DFT results

According to DFT-r2SCAN, c-Ge (Fd-3m) at a substitutional Mn doping level of 6.8×10²⁰ cm⁻³ (atomic fraction 1.56%) (periodic dopants in charge state q = 0, undoped lattice parameters from r2SCAN, w/o SOC, CB edge taken as Ec(L)) (remark: not checked against measurements; its carriers are neither clearly free nor bound; the valence band edge is ill-defined) has a mean energy of the lowest Mn d resonance in the minority spin channel of the conduction band relative to the VBM of 1.32 eV, a lower edge of the lowest minority-spin Mn d band in the conduction band relative to the VBM of 0.820 eV, a lowest minority-spin Mn d CB resonance, upper edge above Ev of 2.05 eV, a lowest minority-spin CB Mn d level occupation of 0.0 % and a PDOS weight on Mn of the lowest minority-spin Mn-d conduction-band level of 43 %.
At the HSE06 on r²SCAN geometries level, SiGe (F-43m) with Mn replacing 3.12% of the Ge atoms (7.3×10²⁰ cm⁻³) (periodically doped ordered alloy, neutral impurities, r2SCAN cell parameters from before doping, excluding SOC) (remark: not checked against measurements; the valence band edge is ill-defined) shows a mean energy of the lowest Mn d resonance in the minority spin channel of the conduction band relative to the VBM of 2.29 eV, a lower edge of the lowest minority-spin Mn d band in the conduction band relative to the VBM of 2.25 eV, a lowest minority-spin Mn d CB resonance, upper edge above Ev of 2.32 eV, a lowest minority-spin CB Mn d level occupation of 0.0 % and a PDOS weight on Mn of the lowest minority-spin Mn-d conduction-band level of 37 %.